First-principles data

According to r²SCAN+U, the iron scandium fluoride Fe2ScF9 [P-3m1, #164] has a mean electron effective mass of 33.00 electron masses.